Sr2ScRuO6 in C2/m | DFT-r2SCAN | mass per unit volume 5.47 g cm⁻³ | energy above the convex hull of competing phases -70 meV atom⁻¹ | energy of cohesion 5.87 eV atom⁻¹